{"compound": "MeNH2 adsorbed on bare Mo(110)", "system": "coverage 0.89 per nm², intact", "method": "rev-vdW-DF2", "shortest bond from adsorbate N to surface Mo [Å]": 2.30}
{"compound": "imidazole adsorbed on bare β-Mo2N(001)", "system": "molecular adsorbate, areal density 0.69 nm⁻²", "method": "vdW-DF2", "remark": "the surface is metastable, as it has a lower form", "shortest bond from adsorbate N to surface Mo [Å]": 2.21}